Simulation summary

crystal & symmetry & case & method & theoretical E_gap [eV] \\
\hline
RhNbGe & F-43m & under uniaxial strain of +0.5% in the [110] direction & r²SCAN & 0.87 \\
ZnRh2Ti & Fm-3m & - & HSEsol+SOC & 0.00 \\
ordered Zn0.75Cd0.25P2 & P1 & - & HSE06 & 1.97 \\
PdO2 & P63mc & ε_biax = +1.5% in the (0001) plane, all other strains zero & LDA & 0.89 \\
Ga2AlAsO7 & Cm & constrained to the AlGa2PO7 lattice & M06-SX & 5.96 \\
Zn2ScHf & Fm-3m & constrained to the HfTiZn2 lattice & LDA & 0.00 \\
CdMg3TeS3 & R3m & under uniaxial strain of +1% in the [11-20] direction, other dimensions fixed & MS2 & 1.92 \\
Y2Ge2O7 & C2/m & under biaxial strain of +1% in the (001) plane & DD-RSH-CAM & 7.85 \\
AlZr2Ti & I4/mmm & constrained to the ScZr2Al lattice & optB88-vdW & 0.00 \\
ScCaSeS & R3m & - & HSE12s & 0.00 \\
In7As2Bi5 & R3m & constrained to the In7As2Sb5 lattice & HSE06 & 0.00 \\
RbAgSc2S4 & P-6m2 & - & HSE06 & 2.75 \\
AlNaSe2 & I4/mcm & - & HSE06 & 3.33 \\
Cu2GeSeTe2 & Cmc21 & - & HSE06 & 0.45 \\
Ta2Mg3CaN6 & P1 & - & r²SCAN & 3.41 \\
Al2Ga5P3Sb4 & R3m & - & PBE0 & 0.77 \\